Computed values

We ran a mean-field microkinetic model on RPBE//rev-vdW-DF2 (worse than guessing on published processes) on thermal ALD of Mo on Mo(110) from Mo((CH3)3CN)2(N(CH3)2)2, then O2, then CH3OH (doses: 10 Pa for 2 s then 100 Pa for 10 s then 100 Pa for 10 s, with 5 s purges) (remark: this model missed its lab check; the model has no sink for the precursor's carbon, so any that stays limits growth; saturation is unsure, as dense layers rebuild the surface; no growth of Mo; that may be false, as this functional puts deposition too far uphill) and found that its net Mo growth per cycle at 100 °C is 0.00 atoms/nm², its net Mo growth per cycle at 200 °C is 0.00 atoms/nm², its net Mo growth per cycle at 300 °C is 0.00 atoms/nm² and its net Mo growth per cycle at 400 °C is 0.00 atoms/nm².